{"formula": "Sc8FeCo2", "sg": "C2/m", "xc": "r2SCAN", "plasma frequency [eV]": 1.70, "root mean square (RMS) electron velocity on the Fermi surface [×10⁵ m/s]": 1.41, "ρ_0λ product [×10⁻¹⁶ Ω m²]": 25.8, "lowest free-carrier plasma energy [eV]": 1.10, "plasma frequency along the direction where it is highest [eV]": 2.38, "product of resistivity and electron mean free path along the most favourable axis [×10⁻¹⁶ Ω m²]": 14.0}
{"formula": "TiP2Se6", "sg": "No. 146", "xc": "r2SCAN+rVV10", "valence-band separation E_v1 − E_v2 [eV]": 0.30}
{"formula": "Rh3ScP2", "sg": "No. 12", "xc": "r2SCAN", "ħω_p (intraband, unscreened) [eV]": 2.21, "minimum unscreened ħω_p over polarizations [eV]": 1.12, "lowest plasmon energy [eV]": 20.60, "solar absorptance of an opaque sample [%]": 47, "luminous transmittance of a 10 nm thick film [%]": 22, "bandwidth of hyperbolic dispersion [eV]": 0.00}
{"formula": "Ru6Li2NaO12", "sg": "No. 174", "xc": "r2SCAN", "volume magnetization μ_0M [T]": 0.050, "spin polarization at the Fermi level [%]": -32}
{"formula": "Ag4BrCl2F", "sg": "No. 31", "xc": "r2SCAN+rVV10", "effective mass of electrons [m_e]": 0.36}
{"formula": "Rb3CeAc2S6", "sg": "C2/m", "xc": "r2SCAN+rVV10 shifted to the HSE06 gap", "photon energy hν at the 1 per micron onset of direct absorption [eV]": 3.27, "calculated onset energy in excess of the band gap E_g [eV]": 0.03, "photon energy hν at the 10 per micron onset of direct absorption [eV]": 5.43, "direct contribution to the absorption coefficient at 589 nm [per μm]": 0.00, "maximum theoretical PV efficiency for a 0.5-micrometer-thick absorber (direct absorption only) [%]": 1.1}
{"formula": "Rh2Zr6N", "sg": "No. 12", "xc": "r2SCAN", "principal component of the electric field gradient at the rhodium site [×10²¹ V/m²]": 12.7, "EFG asymmetry (Rh)": 0.50, "principal component of the electric field gradient at the nitrogen site [×10²¹ V/m²]": -0.68, "EFG asymmetry (N)": 0.51, "N NQCC (absolute value) [MHz]": 0.334, "highest ν_NQR(N) [MHz]": 0.293}
{"formula": "chromium selenide bromide (CrSeBr)", "sg": "No. 156", "xc": "r2SCAN+rVV10 shifted to the HSE06 gap", "ordinary-ray index of refraction at a wavelength of 589 nm": 2.98, "RI at 589 nm (along c)": 2.64}